First-principles data

r²SCAN+rVV10 run on AgF2 (silver(II) fluoride) in No. 60 finished: bulk modulus = 43 GPa
r2SCAN run on Gd3AuO6 in No. 2 finished: density = 9.01 g/cm³, energy above competing phases = -14 meV/atom, cohesive energy = 6.16 eV/atom
r²SCAN+rVV10 run on Er2SnTe(0 0 1) in No. 141 finished: surface energy = 0.8 J/m2
r²SCAN+U run on LiNi3O4(0 0 1) in No. 12, on: cation finished: adsorption energy of H2O on a metal or metalloid ion = -0.61 eV, adsorption energy of NH3 on a metal or metalloid ion = -0.72 eV, adsorption energy of H2O on a metal or metalloid ion less that of NH3 = 0.11 eV